Calculated properties

Calculations on the calcium manganese niobium oxide Ca2MnNbO6 in P4/mmm with LDA yield a calculated band gap of 0.00 eV.